{"compound": "amorphous In-Zn oxide (In:Zn = 5:1)", "system": "Zn atom (neighbours O at 2.01, 2.02, 2.03, 2.11 and 2.35 Å; nearest metal In at 2.84 Å), defect-free, quenched sample 4", "method": "HSE06 ΔSCF on r2SCAN geometries", "remark": "not checked against measurements; a learned potential made the glass", "zinc 2p core-level binding energy minus its mean value in the film without defects [eV]": 0.30}
{"compound": "a-In–Ga–Zn–O with cation ratio In:Ga:Zn = 1:1:4", "system": "Zn atom (with a share of the trapped electrons; neighbours O at 2.00, 2.07, 2.14 and 2.25 Å; nearest metal In at 2.65 Å; 2.74 Å from the defect) at interstitial H (charge -1; as a hydroxyl; nearest metals Ga at 2.4 Å, Ga at 2.6 Å, Ga at 2.6 Å, Zn at 2.7 Å and Zn at 2.8 Å)", "method": "LAK ΔSCF on r2SCAN geometries", "remark": "not checked against measurements; a learned potential made the glass; it may ionize in a larger cell; metals trap two of the electrons, and in HSE06 such forms are almost never as stable as charge +1; includes a lasting rearrangement of the glass; without the cell's charged background, about 0.2 eV higher per unit of positive charge", "zinc 2p core-level binding energy minus its mean value in the film without defects [eV]": 0.11}
{"compound": "all-amorphous Al₂O₃-on-In₃GaZn₂O₈ stack", "system": "Zn atom (bonded to 4 O at 1.87 to 2.01 Å; 2.2 Å from the defect's centre; 2.6 Å into the amorphous In3GaZn2O8 from the interface) at an O vacancy (charge +2; 1.1 Å into the amorphous In3GaZn2O8 from the interface) in a stack", "method": "PBEsol ΔSCF on HSE06 geometries", "remark": "atoms' shifts narrowly missed their lab check; one small model of the interface; includes a wider rearrangement of the stack", "Zn 2p core-level shift (CLS) referenced to the same atom in the defect-free cell [eV]": 0.47, "Zn 2p chemical shift due to initial-state effects, relative to the same atom in the defect-free system [eV]": 0.59, "screening part of the defect-induced Zn 2p core-level shift (same atom, with vs. without the defect) [eV]": -0.12}
{"compound": "amorphous ternary oxide containing indium and zinc in a mole ratio of 1 to 5", "system": "Zn atom (with a share of the trapped electrons; neighbours O at 1.95, 1.96 and 2.01 Å; nearest metal In at 2.77 Å; 2.07 Å from the defect) at an O vacancy (charge 0; the missing O was bonded to 2 In and 2 Zn; nearest metals In at 1.7 Å, Zn at 1.9 Å, Zn at 2.1 Å, In at 2.9 Å and Zn at 3.2 Å)", "method": "HSE06 ΔSCF on r2SCAN geometries", "remark": "not checked against measurements; a learned potential made the glass; it may ionize in a larger cell", "zinc 2p core-level binding energy minus its mean value in the film without defects [eV]": -0.05}
{"compound": "a-In–Ga–Zn–O with cation ratio In:Ga:Zn = 1:4:1", "system": "Zn atom (with a share of the trapped electrons; neighbours O at 1.89, 1.96 and 2.49 Å; nearest metal Ga at 2.40 Å; 1.46 Å from the defect) at an O vacancy (charge 0; the missing O was bonded to 1 Ga and 2 Zn; nearest metals Zn at 1.5 Å, Ga at 1.7 Å, Zn at 1.9 Å, Ga at 3.2 Å and In at 3.6 Å)", "method": "LAK ΔSCF on r2SCAN geometries", "remark": "not checked against measurements; a learned potential made the glass; includes a lasting rearrangement of the glass", "zinc 2p core-level binding energy minus its mean value in the film without defects [eV]": 0.45}
{"compound": "a-In–Ga–Zn–O with cation ratio In:Ga:Zn = 3:2:1", "system": "Zn atom (with a share of the trapped electrons; neighbours O at 1.91, 1.97 and 2.06 Å; nearest metal Ga at 2.52 Å; 2.91 Å from the defect) at interstitial H (charge -1; as a hydroxyl; nearest metals Ga at 2.4 Å, In at 2.8 Å, Zn at 2.9 Å, Zn at 3.0 Å and Ga at 3.6 Å)", "method": "LAK ΔSCF on r2SCAN geometries", "remark": "not checked against measurements; a learned potential made the glass; it may ionize in a larger cell; metals trap two of the electrons, and in HSE06 such forms are almost never as stable as charge +1; includes a lasting rearrangement of the glass; without the cell's charged background, about 0.2 eV higher per unit of positive charge", "zinc 2p core-level binding energy minus its mean value in the film without defects [eV]": -0.44}
{"compound": "a-In–Ga–Zn–O with cation ratio In:Ga:Zn = 1:1:2", "system": "Zn atom (neighbours O at 1.99, 1.99 and 2.02 Å; H at 1.66 Å; nearest metal Zn at 2.66 Å; 1.66 Å from the defect) at an O vacancy holding one H (charge -1; as H on metal; the missing O was bonded to 2 Ga and 1 Zn; nearest metals Ga at 1.5 Å, Ga at 1.7 Å, Zn at 2.1 Å, Zn at 3.2 Å and Zn at 3.4 Å)", "method": "LAK ΔSCF on r2SCAN geometries", "remark": "not checked against measurements; a learned potential made the glass; metals trap two of the electrons, and in HSE06 such forms are almost never as stable as charge +1; without the cell's charged background, about 0.2 eV higher per unit of positive charge", "zinc 2p core-level binding energy minus its mean value in the film without defects [eV]": 0.10}
{"compound": "amorphous Al2O3 on amorphous InGaZn4O7", "system": "Zn atom (bonded to 3 O at 1.89 to 1.96 Å; 2.5 Å from the defect's centre; 3.1 Å into the amorphous InGaZn4O7 from the interface) at an O vacancy (charge +2; 2.2 Å into the amorphous InGaZn4O7 from the interface) in a stack", "method": "PBEsol ΔSCF on HSE06 geometries", "remark": "atoms' shifts narrowly missed their lab check; one small model of the interface", "core-level shift (CLS) of Zn 2p from its mean binding energy inside the pristine (defect-free) amorphous InGaZn₄O₇ [eV]": 1.60, "initial-state part of ΔEB(Zn 2p) w.r.t. the mean EB of interior sites in amorphous InGaZn₄O₇ with the defect absent [eV]": 1.67, "final-state relaxation component of the zinc 2p photoemission shift from the average line inside the amorphous InGaZn₄O₇ before the defect is introduced [eV]": -0.07}
{"compound": "a-In–Ga–Zn–O with cation ratio In:Ga:Zn = 2:1:1", "system": "Zn atom (with a share of the trapped electrons; neighbours O at 1.93, 1.94 and 2.04 Å; nearest metal Zn at 2.83 Å; 1.55 Å from the defect) at an O vacancy (charge 0; the missing O was bonded to 3 In and 1 Zn; nearest metals Zn at 1.5 Å, In at 2.1 Å, In at 2.1 Å, In at 2.6 Å and In at 3.5 Å)", "method": "HSE06 ΔSCF on r2SCAN geometries", "remark": "not checked against measurements; a learned potential made the glass; it may ionize in a larger cell", "zinc 2p core-level binding energy minus its mean value in the film without defects [eV]": -0.42}
{"compound": "beta-Ga₂O₃", "space_group": "C2/m, No. 12", "system": "Zn-Li pair (Zn_Ga–Liᵢ), charge 0, on the Ga site with 6 O at 1.94 to 2.07 Å, atom: Zn with 6 O at 1.91 to 2.29 Å and 1 Li at 2.25 Å, part of the defect", "method": "r2SCAN ΔSCF", "remark": "such values missed their lab check, which had only other elements", "Zn 2p core-level shift with respect to Zn_Ga in the -1 charge state [eV]": 0.82, "initial-state term of ΔEB(Zn 2p) (reference: Zn on the Ga site, defect charge -1) [eV]": 0.92, "final-state contribution to the Zn 2p core-level shift relative to Zn on the Ga site in charge state -1 [eV]": -0.10}
{"compound": "amorphous ternary oxide containing gallium and zinc in a mole ratio of 1 to 1", "system": "Zn atom (with a share of the trapped electrons; neighbours O at 1.90, 2.03 and 2.11 Å; nearest metal Ga at 2.43 Å; 2.58 Å from the defect) at an O vacancy holding one H (charge -1; as H on metal; the missing O was bonded to 1 Ga and 3 Zn; nearest metals Zn at 1.7 Å, Zn at 1.9 Å, Ga at 2.2 Å, Zn at 2.6 Å and Ga at 3.2 Å)", "method": "LAK ΔSCF on r2SCAN geometries", "remark": "not checked against measurements; a learned potential made the glass; metals trap two of the electrons; without the cell's charged background, about 0.2 eV higher per unit of positive charge", "zinc 2p core-level binding energy minus its mean value in the film without defects [eV]": 0.04}
{"compound": "amorphous ternary oxide containing indium and zinc in a mole ratio of 1 to 3", "system": "Zn atom (with a share of the trapped electrons; neighbours O at 1.95 and 1.96 Å; nearest metal In at 2.72 Å; 1.53 Å from the defect) at an O vacancy with one H 3.5 Å away (charge -1; as H on metal; the missing O was bonded to 1 In and 3 Zn; the metals nearest to the vacant site are Zn at 1.5 Å, Zn at 2.0 Å, Zn at 2.1 Å, In at 2.1 Å and In at 3.5 Å)", "method": "LAK ΔSCF on r2SCAN geometries", "remark": "not checked against measurements; a learned potential made the glass; it may ionize in a larger cell; metals trap two of the electrons, and in HSE06 such forms are almost never as stable as charge +1; without the cell's charged background, about 0.2 eV higher per unit of positive charge", "zinc 2p core-level binding energy minus its mean value in the film without defects [eV]": 0.19}
{"compound": "amorphous ternary oxide containing gallium and zinc in a mole ratio of 5 to 1", "system": "Zn atom (neighbours O at 1.89, 1.96, 2.00 and 2.08 Å; nearest metal Ga at 2.83 Å), pristine structure from quench run 8", "method": "r2SCAN ΔSCF", "remark": "not checked against measurements; a learned potential made the glass", "zinc 2p core-level binding energy minus its mean value in the film without defects [eV]": 0.34}